DFT results

## titanium hydride (Ti2H) [Pn-3m, #224]
r2SCAN meta-GGA results
net spin moment: 0.00 Bohr magnetons per atom

## cesium yttrium sulfide (CsYS2) [R-3m, #166]
HSE06 hybrid DFT results
calculated smallest direct gap: 3.69 eV